{"formula": "Pt7HgBa16O24", "sg": "P2/m, #10", "case": "no spin", "xc": "hybrid DFT (HSE06)", "ΔEf [eV atom⁻¹]": -2.02}
{"formula": "AlNiSc", "sg": "Cmcm, #63", "case": "(112)-oriented surface, no spin", "xc": "DFT (r2SCAN)", "work function [eV]": 3.37}
{"formula": "MgBi2O6", "sg": "Pbcn, #60", "xc": "hybrid DFT (HSE06)", "calculated bandgap [eV]": 0.72, "expt.": "MgBi2O6 (phase not stated): band gap 1.8 eV (approximate, n-type conductor)"}
{"formula": "Sc2Ge3Br12", "sg": "P-31m, #162", "xc": "r2SCAN+rVV10", "net magnetic moment μ [Bohr magnetons per atom]": 0.00}
{"formula": "Co4Zr2Sc10N", "sg": "P-1, #2", "case": "no spin", "xc": "DFT (r2SCAN)", "ΔEf [eV atom⁻¹]": -0.36}
{"formula": "CuMgCaH5", "sg": "Ama2, #40", "xc": "DFT (r2SCAN)", "atomic volume [Å^3/atom]": 10.2}
{"formula": "TlCu2Tb", "sg": "Fm-3m, #225", "xc": "DFT (PBEsol)", "ΔEf [eV atom⁻¹]": -0.21}
{"formula": "Co8Y7O24", "sg": "Cm, #8", "xc": "DFT (r2SCAN)", "ΔEf [eV atom⁻¹]": -2.38}
{"formula": "ZnCd2HgSe4", "sg": "I-42m, #121", "case": "(102)-oriented surface", "xc": "the study of adsorption in HSE06+D4 (starting from r2SCAN's structures)", "E_ads(O) from HSE06+D4 [eV]": 2.31, "E_ads(S) from HSE06+D4 [eV]": 0.71, "E_ads(O) − E_ads(S) (HSE06+D4) [eV]": 1.60}
{"formula": "Nb2Zr2Si4Sb2SeS", "sg": "P4mm, #99", "xc": "DFT (r2SCAN)", "area-weighted mean surface energy from the Wulff construction [J m-2]": 0.70, "fraction of the Wulff shape covered by the predominant {hkl} family [%]": 67, "Wulff shape flatness": 4.31, "elongation of the Wulff polyhedron": 1, "equilibrium morphology sphericity": 0.66, "formation energy of a 5-nanometer particle [eV atom⁻¹]": -0.711}
{"formula": "In2PtPd", "sg": "P4/mmm, #123", "xc": "DFT (r2SCAN)", "atomic volume [Å^3/atom]": 17.6}
{"formula": "V2PaSi2C", "sg": "P4/mmm, #123", "case": "(103)-oriented surface", "xc": "DFT (PBEsol)", "work function [eV]": 3.57}
{"formula": "Cd2O2HF", "sg": "R-3m, #166", "case": "(0001)-oriented surface", "xc": "r2SCAN+rVV10", "ionisation energy I at the semilocal level [eV]": 7.71, "semilocal EA [eV]": 6.31}
{"formula": "B2AsP", "sg": "P-4m2", "xc": "DFT (r2SCAN)", "r2SCAN-calculated ε_inf": 9.04}
{"formula": "RuPaY2", "sg": "Pnma, #62", "case": "(031)-oriented surface", "xc": "DFT (r2SCAN)", "remark": "on (031), C next to Y, H to Ru and Y", "DFT-r2SCAN reaction barrier for CH4 dissociation starting from the free molecule and clean surface [eV]": 0.55, "r²SCAN barrier height ΔE‡ for dissociating adsorbed CH4 [eV]": 0.73, "CH4 dissociation TS energy (r2SCAN) [eV]": 0.55, "adsorption energy ΔE_ads of CH4 dissociated into neighboring fragments, calculated with r2SCAN [eV]": -0.72}
{"formula": "VAgCs2Te4", "sg": "Fddd, #70", "xc": "r2SCAN+rVV10", "atomic volume [Å^3/atom]": 38.9}
{"formula": "Cu2K4Te2S", "sg": "I-42m, #121", "xc": "DFT (r2SCAN)", "ΔEf [eV atom⁻¹]": -0.78}
{"formula": "Zn11Cs8GeS16", "sg": "P1, #1", "xc": "DFT (r2SCAN)", "remark": "or more", "largest principal effective mass of holes [m0]": 50}
{"formula": "Ni3Se4O15", "sg": "C2/c, #15", "xc": "r2SCAN+U+rVV10", "K0 [GPa]": 62}
{"formula": "MnScTi2O6", "sg": "R3", "xc": "DFT (r2SCAN)", "remark": "the magnetic order is undecided", "net magnetic moment μ [Bohr magnetons per atom]": 0.00}
{"formula": "AlCr2VO6", "sg": "R3", "xc": "DFT (r2SCAN)", "mass density [g/cc]": 4.87, "decomposition energy ΔEd (compound minus competing phases) [meV atom⁻¹]": 30, "cohesive energy [eV atom⁻¹]": 5.91}
{"formula": "Tl2Sc4N3", "sg": "P-3m1", "xc": "DFT (r2SCAN)", "net magnetic moment μ [Bohr magnetons per atom]": 0.00}
{"formula": "TaHf2Si2", "sg": "P4/mbm, #127", "case": "(111)-oriented surface", "xc": "DFT (PBEsol)", "work function [eV]": 4.29}
{"formula": "Ta2Cs3As4O12Cl", "sg": "C2/m, #12", "xc": "DFT (r2SCAN)", "atomic volume [Å^3/atom]": 20.0}